Simulation summary

Compound  Case  Theory  Remark  Final translational energy E_f of scattered Xe [eV]  Energy ratio E_1/E_0 of the scattered Xe projectile [%]  Xe reflection angle (from the surface normal) [degrees]  θ_scat of reflected Xe (measured from the incident direction) [degrees]
clean (111) surface of platinum  one impact of a neutral 6.8 eV Xe atom, polar angle of incidence 45°, impact parameters of 1.37 Å and 0.74 Å with respect to two first-layer Pt atoms, surface temperature 0 K  r2SCAN molecular dynamics  not checked against measurements; one trajectory, not a mean  4.11  60.5  62  74